Simulation summary

[PBEsol+DMFT] Sn3CoAgAu7 in Imm2: maximum dynamically screened moment of a d shell in the paramagnetic state = 1.505 μB, largest instantaneous d-shell magnetic moment = 1.796 μB, quasiparticle mass renormalisation = 3.747